At the revPBE level, the (010) surface of ZrTi7N4 (space group Amm2) (10.5 Å film) (remark: doubtful: it includes the strain energy of another functional's geometry) shows a surface energy γ of 2.29 J/m².
At the HSE06@PBE level, an isolated sheet of rhombohedral InGaSSe (space group R3m) (3-layer) (remark: doubtful) shows an EA of 5.00 eV.